LiNbO$_{3}$ (Cc) (under 12 GPa pressure) was studied in DFT (PBEsol), where its density equals 5.086 g/cm³, its mean distance to the nearest neighbour equals 1.885 Å and its shortest distance from Nb to another atom equals 1.873 Å. In experiments on LiNbO3 (R3c) at ambient pressure, the density is 4.7 g/cm³ (single crystal, Li-deficient). Within PET-OMat-S (machine-learned potential), L12 Ni$_{3}$Si is found to have a volume of 10.7 Å³/atom. Within DFT (PBEsol), LaAuO2 (R-3m) is found to have a density of 7.999 g/cm³ and a lattice constant a of 3.852 Å. Ni$_{2}$AlAs (Pmn2$_{1}$) ((001)-plane biaxial strain: -0.8%) was studied in PET-OMAD-S (machine-learned potential), where its energy relative to the unstrained cell equals 0.854 meV/atom and its mean in-plane stress, positive in tension equals -1.310 GPa.